Crystal & Symmetry & System & Theory & Remark & Result \\
\hline
ZrSnS$_{2}$Se$_{2}$ & Pm, #6 & freestanding sheet, 1 layer & PET-OMat-S+D3(BJ) (machine-learned potential) & - & cleavage energy E$_{cl}$ 0.4 J/m² \\
thortveitite-type In$_{2}$Ge$_{2}$O$_{7}$ & C2/m, #12 & - & LDA & doubtful: it includes the strain energy of another functional's geometry & E$_{f}$ -1.9 eV atom⁻¹ \\